When Mn9Fe4O24 in Cm is calculated with r2SCAN+U shifted to the HSE06 gap, the computed onset–gap separation (E_onset − E_gap) is 0.39 eV, the photon energy at which the direct absorption coefficient reaches 10 μm⁻¹ is 3.40 eV, the direct absorption coefficient at 589 nm is 0.00 per μm and the limiting efficiency of a 0.5-micrometre-thick solar cell based on the direct absorption spectrum is 7.8 %.
When Sc2SeS2 in #71 is calculated with GW (G₀W₀@r2SCAN), the computed minimum vertical gap between the valence and conduction bands is 3.04 eV, the quasi-particle pole strength at the valence band top is 0.76, the Z_CBM is 0.75, the computed band gap including spin-orbit coupling is 2.54 eV and the computed lowest direct energy gap with spin–orbit effects is 3.03 eV.